Calculated properties

[r²SCAN] (111) face of silicon with one chlorine atom bonded to each outermost atom, recoil ejection of SiCl from the surface, kick 25° from the outward normal at a random open azimuth to the group SiCl as a whole, which has 3 Si-Si bonds to the surface and whose Si lies 2.06 Å below the highest atom, 1.15 nm² cell at 0 K (remark: on a coarse k-mesh that may miss the band edges): calculated slab E_g before the momentum kick = 1.36 eV
[r²SCAN] Si0.5Ge0.5(100)-(2×1):H surface (initially one H per dimer atom) with HF added at a coverage of 0.8 nm⁻², recoil ejection of H from the surface, primary knock-on atom H in the topmost position, 1 H–Ge bond to the slab, directed along the normal toward vacuum, 1.22 nm² cell, 0 K (remark: on a coarse k-mesh that may miss the band edges): calculated slab E_g before the momentum kick = 1.77 eV